Calculated properties

Task: estimate the DFT (PBEsol) result for a (112̄0)-oriented LiS₂Sc surface (space group R3̄m, rhombohedral) (5.5 Å film) (remark: doubtful: it includes the strain energy of another functional's geometry).
Answer: surface energy γ 1.08 J m⁻²

Task: estimate the DFT (r2SCAN) result for Ba_Y in Al₂LaO₆Y (space group R32, rhombohedral) (1 in 4).
Answer: a-axis length 5.345 Å, cell length c 12.98 Å, average bond length at the dopant site (3 nearest neighbors) 2.579 Å and change in cell volume per atom 1.718 %

Task: estimate the SevenNet-0 (machine-learned potential) result for a (112̄0)-oriented S₂TlY surface (space group R3̄m, rhombohedral) (7.9 Å film).
Answer: surface energy γ 0.59 J m⁻²

Task: estimate the DFT (r2SCAN) result for the (110) surface of MgCd (space group Pmma) (5.5 Å film) (remark: doubtful: it includes the strain energy of another functional's geometry).
Answer: surface energy γ 0.56 J m⁻²

Task: estimate the DFT (PBEsol) result for ordered PtGe₀.₅Si₀.₅ (space group Pmn2₁, orthorhombic).
Answer: volume per atom 15.5 Å³/atom

Task: estimate the PBE+D3(BJ) result for neutral V_S (next to 3 Mo) in ordered W₀.₅Mo₀.₅S₂ (space group P6̄m2, hexagonal) (under +2.25% of biaxial strain in the (0001) plane, 24-atom cell).
Answer: average outward breathing displacement of the defect's nearest neighbours -0.016 Å and greatest distance moved by any host atom 0.048 Å

Task: estimate the MACE-MPA-0 (machine-learned potential) result for MgCdHf2Re4Fe4 (space group P1).
Answer: formation enthalpy -0.02 eV per atom

Q: What does PET-OMat-S+D3(BJ) (machine-learned potential) give for neutral V_Li (4-fold site) in alpha-H₂LiN (space group I4̄, tetragonal) (32-atom cell, from the pure elements)?
A: The E_form is 3.20 eV.